DFT results

At the r²SCAN+D3(BJ) level, Cs₂CaI₃Cl [Immm] shows an atomic volume of 45.4 Å3/atom.